First-principles data

We ran DFT-r2SCAN on TaPt₉Cu₂ [#123] and found that its electronic density of states near the Fermi level (within about 0.4 eV) is 0.822 states/eV per atom. When a neutral S antisite on the As site in KAsS₃ [#4] (30-atom cell, from the pure elements) is calculated with DFT-HSE06 (remark: doubtful: it includes the strain energy of another functional's geometry), the energy of formation is 1.42 eV.